First-principles data

Cmcm TaB (010)/F-43m CdSe (110) junction; r2SCAN+rVV10 (remark: this method failed a lab check: work of separation); ideal work of separation: 2.43 J m⁻²
Fm-3m CaSe (100)/I4/mmm BaO<sub>2</sub> (001) junction; r2SCAN+rVV10; ideal work of separation: 0.42 J m⁻²; shortest nearest-neighbour distance across the interface: 2.50 angstrom; interfacial dipole: 0.61 eV